DFT results

- La₂ScAlO₆ [R3̄], biaxially strained by -0.8% in the (0001) plane: DFT-PBE E_strain 1.841 meV per atom, mean in-plane normal stress in the tension-positive convention -2.900 GPa